DFT results

compound & space group & case & functional & remark & formation energy [eV] \\
\hline
ordered Mg$_{0.75}$Zn$_{0.25}$O & R$\bar{3}$m, rhombohedral & neutral Mg vacancy defect (site 1 of 2), 32-atom cell, chemical potentials of the pure elements & WC & doubtful: it includes the strain energy of another functional's geometry & 8.24 \\
Ga3AlO6 & Cm & neutral Al-on-Ga antisite (site 1 of 3), 30-atom cell, from the pure elements & DFT (PBE) & - & -2.92 \\
NbZr$_{3}$N$_{4}$ & Cmmm, orthorhombic & neutral Zr vacancy defect (site 1 of 2), 32-atom cell, chemical potentials of the pure elements & SevenNet-l3i5 (machine-learned potential) & - & 2.68 \\
germanium (Ge) & P$\bar{3}$m1, trigonal & neutral H interstitial, 36-atom cell, chemical potentials of the pure elements & WC & doubtful: it includes the strain energy of another functional's geometry & 1.19 \\
tungsten(IV) selenide (WSe$_{2}$) & P6$_{3}$/mmc, hexagonal & neutral W self-interstitial, biaxially strained by -3% in the (0001) plane, supercell of 24 atoms, selenium-rich & PBE+D3(BJ) & - & 6.23 \\
Ga5AlSb6 & P2 & neutral Al-on-Sb antisite (next to 1 Al and 3 Ga), 24-atom cell, from the pure elements & PET-OMAD-S (machine-learned potential) & - & 1.78 \\
GaBNSb & R3m & neutral H interstitial, 28-atom cell, from the pure elements & rev-vdW-DF2 & - & 0.62 \\
SnAu$_{2}$S$_{3}$ & Cc, monoclinic & neutral S-on-Au antisite defect (site 1 of 2), 36-atom cell, chemical potentials of the pure elements & r2SCAN+D3(BJ)-ATM & doubtful: it includes the strain energy of another functional's geometry & 1.40 \\
Hf$_{2}$PbBaO$_{6}$ & Pmm2, orthorhombic & neutral Hf vacancy defect, 30-atom cell, chemical potentials of the pure elements & DFT (PBEsol) & doubtful: it includes the strain energy of another functional's geometry & 15.64 \\
La2O3 & P-3m1 & neutral La interstitial, under -1% of biaxial strain in the (0001) plane, 30-atom cell, La-rich & PET-OMat-S (machine-learned potential) & - & 5.61 \\
CuAu-I ordered In$_{0.5}$Ga$_{0.5}$As & - & neutral In vacancy defect, 32-atom cell, chemical potentials of the pure elements & MACE-MPA-0+D3(BJ) (machine-learned potential) & - & 1.82 \\
YSc3InN5 & Cm & neutral N vacancy (next to 1 In and 5 Sc), 30-atom cell, from the pure elements & LAK & doubtful: it includes the strain energy of another functional's geometry & 3.73 \\